DFT results

| formula | space group | case | method | density of states within about 0.4 eV of the Fermi level [states/eV per atom] |
|---|---|---|---|---|
| IrNi₃Ge₂ | Pmc2₁, #26 | - | HSE06 | 0.221 |
| Pt₂InS₃ | P3̄m1, #164 | point defect Cd_In, 25% Cd doping | HSEsol | 0.163 |
| ordered Mo₀.₃₇₅W₀.₆₂₅N | C2/m, #12 | - | vdW-DF-cx | 0.367 |
| WRh3 | P63/mmc | - | WC | 0.715 |